DFT results

Na at an interstitial site (Na_i) in Bi2Mg4O9 (P-3c1, No. 165) was studied in r2SCAN meta-GGA (remark: may include the filling of a band), where its binding energy E_b of one inserted Na atom equals 0.66 eV and its insertion voltage V_ins (one Na atom added) equals 0.66 V. Within r2SCAN+rVV10, interstitial Na in Mg4CdTe5 (P3m1) (remark: may include the filling of a band) is found to have a binding energy E_b of one inserted Na atom of -0.56 eV and an insertion voltage V_ins (one Na atom added) of -0.56 V. Na at an interstitial site (Na_i) in Mg2InSbN4 (Pmn21, No. 31) was studied in r2SCAN meta-GGA (remark: may include the filling of a band), where its binding energy E_b of one inserted Na atom equals -2.03 eV and its insertion voltage V_ins (one Na atom added) equals -2.03 V. Na at an interstitial site (Na_i) in MnCuAs (Pnma, No. 62) was studied in r2SCAN meta-GGA (remark: may include the filling of a band, with the framework broken), where its binding energy E_b of one inserted Na atom equals -2.29 eV. Na at an interstitial site (Na_i) in ordered Mg0.5Cd0.5Te (P-4m2, No. 115) was studied in r2SCAN+rVV10 (remark: may include the filling of a band), where its binding energy E_b of one inserted Na atom equals -0.57 eV and its insertion voltage V_ins (one Na atom added) equals -0.57 V. Na at an interstitial site (Na_i) in MgAl6O10 (Cm, No. 8) was studied in r2SCAN meta-GGA (remark: may include the filling of a band), where its binding energy E_b of one inserted Na atom equals -1.51 eV and its insertion voltage V_ins (one Na atom added) equals -1.51 V. Within r2SCAN meta-GGA, interstitial Na in Gd3Y13O24 (P1) is found to have a binding energy E_b of one inserted Na atom of -2.57 eV, an insertion voltage V_ins (one Na atom added) of -2.57 V, a relaxation volume of one Na interstitial of 7.2 Å^3 and a change in the cell's net magnetic moment due to a single sodium interstitial of -1 μ_B. Na at an interstitial site (Na_i) in ordered Mg0.5Cd0.5Te0.25Se0.75 (C2, No. 5) was studied in r2SCAN+rVV10 (remark: may include the filling of a band), where its binding energy E_b of one inserted Na atom equals -0.43 eV and its insertion voltage V_ins (one Na atom added) equals -0.43 V.